DFT results

We ran PET-OMAD-S (machine-learned potential) on the Cd$_3$STe$_2$(11-20) surface [P3m1] (8.9 Å slab) and found that its surface energy is 0.22 J/m2.